DFT results

vdW-DF2 run on strontium hafnium oxide (SrHfO3) [Pnma] finished: average volume per atom = 14.5 Å^3/atom